compound  system  functional  remark  result
aqueous-phase ligand exchange equilibrium [Ir(H2O)6]³⁺ + NH2OH ⇄ [Ir(NH2OH)(H2O)5]³⁺ + H2O  ligand, in any protonation state: hydroxylamine  DLPNO-CCSD(T)/CBS//B3LYP-D4 plus ωB97M-V/SMD solvation with no outer waters  the same calculation in ωB97M-V/SMD missed its lab check; the method's mean absolute error on like measurements is 9.5 log units  log10 of the binding constant at 25 °C 13.6
aqueous-phase ligand substitution [Fe(H2O)6]²⁺ + C2H6O7P2²⁻ → [Fe(C2H6O7P2)(H2O)4] + 2 H2O  ligand, in any protonation state: 1-hydroxyethane-1,1-diphosphonate  LC-ωPBE-D3(BJ)/SMD//B3LYP-D4 with no outer waters  the same calculation in ωB97M-V/SMD missed its lab check; the method's mean absolute error on like measurements is 8.8 log units  log10 of the binding constant at 25 °C 15.0
anation of [Al(H2O)6]³⁺ by H3SiO4⁻ in aqueous medium to yield [Al(H3SiO4)(H2O)5]²⁺ and H2O  ligand, in any protonation state: silicate  r²SCAN-D4/SMD//B3LYP-D4 with no outer waters  the same calculation in ωB97M-V/SMD missed its lab check; the method's mean absolute error on like measurements is 8.8 log units  log10 of the binding constant at 25 °C 20.2
aqueous-phase ligand exchange equilibrium [Ru(H2O)6]³⁺ + C2H3N3 ⇄ [Ru(C2H3N3)(H2O)5]³⁺ + H2O  ligand, in any protonation state: 1,2,3-triazole  LC-ωPBE-D3(BJ)/SMD//B3LYP-D4 with no outer waters  the same calculation in ωB97M-V/SMD missed its lab check; the method's mean absolute error on like measurements is 8.8 log units  log10 of the binding constant at 25 °C 9.9
complexation reaction [Ru(C2H8N2)(H2O)4]³⁺ + C2H8N2 = [Ru(C2H8N2)2(H2O)2]³⁺ + 2 H2O in water  ligand, in any protonation state: ethylenediamine  r²SCAN-D4/SMD//B3LYP-D4 with 12 explicit outer waters  the same calculation in ωB97M-V/SMD missed its lab check; the method's mean absolute error on like measurements is 1.9 log units; a structure keeps a stray imaginary mode  log10 of the binding constant at 25 °C 14.9
the aqueous equilibrium [Zn(H2O)6]²⁺ + C4H4O5²⁻ ⇌ [Zn(C4H4O5)(H2O)5] + H2O  ligand, in any protonation state: L-malate  PBE0-D3(BJ)/SMD//B3LYP-D4 with no outer waters  the same calculation in ωB97M-V/SMD missed its lab check; the method's mean absolute error on like measurements is 8.8 log units  log10 of the binding constant at 25 °C 11.3
aqueous-phase ligand exchange equilibrium [Ru(C3H4N2)(H2O)5]³⁺ + C3H4N2 ⇄ [Ru(C3H4N2)2(H2O)4]³⁺ + H2O  ligand, in any protonation state: imidazole  ωB97M-V/SMD//B3LYP-D4 with no outer waters  this method missed its lab check; the method's mean absolute error on like measurements is 8.1 log units  log10 of the binding constant at 25 °C 11.2; standard Gibbs energy of reaction at 25 °C -64.0 kJ/mol
formation of dissolved [Ba(HPO4)(H2O)8] from [Ba(H2O)9]²⁺ and HPO4²⁻ in water with release of H2O  ligand, in any protonation state: phosphate  ωB97M-V/SMD//B3LYP-D4 with no outer waters  this method missed its lab check; the method's mean absolute error on like measurements is 8.1 log units  log10 of the binding constant at 25 °C 6.1; standard Gibbs energy of reaction at 25 °C -34.9 kJ/mol
the aqueous equilibrium [Ga(H2O)6]³⁺ + C2H3N ⇌ [Ga(C2H3N)(H2O)5]³⁺ + H2O  ligand, in any protonation state: acetonitrile  ωB97M-V/SMD//B3LYP-D4 with no outer waters  this method missed its lab check; the method's mean absolute error on like measurements is 8.1 log units  log10 of the binding constant at 25 °C -2.6; standard Gibbs energy of reaction at 25 °C 14.8 kJ/mol
the aqueous equilibrium [Sc(H2O)7]³⁺ + NH2OH ⇌ [Sc(NH2OH)(H2O)6]³⁺ + H2O  ligand, in any protonation state: hydroxylamine  DLPNO-CCSD(T)/CBS//B3LYP-D4 plus ωB97M-V/SMD solvation with no outer waters  the same calculation in ωB97M-V/SMD missed its lab check; the method's mean absolute error on like measurements is 9.5 log units  log10 of the binding constant at 25 °C 3.9
anation of [Ru(H2O)6]³⁺ by C7H5N2⁻ in aqueous medium to yield [Ru(C7H6N2)(OH)(H2O)4]²⁺ and H2O  ligand, in any protonation state: benzimidazole  PBE0-D3(BJ)/SMD//B3LYP-D4 with no outer waters  the same calculation in ωB97M-V/SMD missed its lab check; the method's mean absolute error on like measurements is 8.8 log units  log10 of the binding constant at 25 °C 33.6
reaction of [Pb(H2O)6]²⁺ with H2PO4⁻ in water to give [Pb(H2PO4)(H2O)4]⁺ and 2 H2O  ligand, in any protonation state: phosphate  ωB97M-V/SMD//B3LYP-D4 with no outer waters  this method missed its lab check; the method's mean absolute error on like measurements is 8.1 log units  log10 of the binding constant at 25 °C 5.5; standard Gibbs energy of reaction at 25 °C -31.3 kJ/mol
the aqueous equilibrium [NiF(H2O)5]⁺ + F⁻ ⇌ [NiF2(H2O)4] + H2O  -  r²SCAN-D4/SMD//B3LYP-D4 with no outer waters  the same calculation in ωB97M-V/SMD missed its lab check; the method's mean absolute error on like measurements is 8.8 log units  log10 of the binding constant at 25 °C 11.4
the aqueous equilibrium [Ga(NH2OH)(H2O)5]³⁺ + NH2OH ⇌ [Ga(NH2OH)2(H2O)4]³⁺ + H2O  ligand, in any protonation state: hydroxylamine  ωB97M-V/C-PCM//B3LYP-D4 with no outer waters  the same calculation in ωB97M-V/SMD missed its lab check  log10 of the binding constant at 25 °C 7.4
reaction of [Sn(H2O)5]²⁺ with C2H2N3⁻ in water to give [Sn(C2H3N3)(OH)(H2O)2]⁺ and 2 H2O  ligand, in any protonation state: 1,2,4-triazole  r²SCAN-D4/SMD//B3LYP-D4 with 12 explicit outer waters  the same calculation in ωB97M-V/SMD missed its lab check; the method's mean absolute error on like measurements is 1.9 log units  log10 of the binding constant at 25 °C 7.6
reaction [SbCl4(H2O)]⁻ + Cl⁻ ⇌ [SbCl5]²⁻ + H2O in aqueous solution  -  ωB97M-V/SMD//B3LYP-D4 with 12 explicit outer waters  this method missed its lab check; the method's mean absolute error on like measurements is 1.8 log units  log10 of the binding constant at 25 °C -2.5; standard Gibbs energy of reaction at 25 °C 14.6 kJ/mol